Computed values

| Crystal | Space group | Case | Theory | Remark | Result | lab value |
|---|---|---|---|---|---|---|
| monoclinic ordered In₀.₅Al₀.₂₅Ga₀.₂₅As₀.₇₅Sb₀.₂₅ | Pm | neutral indium-on-arsenic antisite defect (InAs) (next to 2 Al, 1 Ga and 1 In), 32-atom host supercell | PBEsol | - | avg. 1NN radial relaxation around the defect (+ outward, − inward) 0.101 angstrom; largest displacement of a host atom 0.203 angstrom | - |
| (010)-oriented orthorhombic silicon(IV) oxide surface | Pna2₁ | film 17.8 angstroms in thickness | r²SCAN | - | E_vac − E_VBM 8.26 eV | SiO2 (amorphous): ionisation energy 9.4 eV |
| MgZn4S5 | R3m | (11-20) surface, 7.8 Å film | PBEsol | - | calculated min. direct gap 2.599 eV | - |
| C | R-3m | N substituting for C (site 2 of 2), 1 in 64 | rVV10 | - | lattice parameter along the a axis 2.468 angstrom; cell parameter along the c axis 20.66 angstrom; ⟨d⟩ from the doped site to its 3 NNs 1.415 angstrom; change in average atomic volume -0.065 % | - |
| gamma-SnF2 | P41212 | In substituting for Sn, 25% In | PBEsol | - | lattice parameter along the a axis 5.052 angstrom; cell parameter along the c axis 7.969 angstrom; ⟨d⟩ from the doped site to its 4 NNs 2.199 angstrom; change in average atomic volume -2.514 % | - |
| cubic ordered Zr₀.₇₅Ti₀.₂₅CoSb | P4̄3m | - | PBEsol | - | bulk elastic modulus 151 GPa | - |
| (100)-oriented monoclinic GaInO₃ surface | - | film 6.3 angstroms in thickness | LDA | - | calculated band-gap energy 1.88 eV | bulk GaInO3 (β-Ga2O3 type, C2/m): band gap 3.3 eV (approximate) |
| GeGa2Sb2Te7 | P3m1 | neutral Te vacancy (site 1 of 7), 36-atom cell | r2SCAN+rVV10 | doubtful: the average over energy may be far from the value at the Fermi level itself, and can even change the other way | near-Fermi-level density of states (DOS, window half-width ≈ 0.4 eV) 0.299 states/eV per atom | - |